First-principles data

compound & symmetry & method & remark & computed energy gap [eV] \\
\hline
Pd5Zn & P-62m & r2SCAN meta-GGA & - & 0.00 \\
C7H7BN2O & P21/c & HSE06 hybrid DFT & - & 3.78 \\
Rb2DyYTe4 & P2/m & HSE06 hybrid DFT & 4f levels left out & 1.97 \\
Ba2Cu & C2/m & r2SCAN+rVV10 & - & 0.00 \\